First-principles data

Calculations on NaCd2BO4 (space group I-42m) with hybrid DFT (HSE06) yield a calculated lowest direct bandgap of 3.15 eV, a ρ of 5.46 g/cm3 and an energy relative to competing phases of 66 meV per atom.
Calculations on Cu2FeO2(BO3) (space group P2_1/c) with r²SCAN+U yield a calculated lowest direct bandgap of 1.72 eV.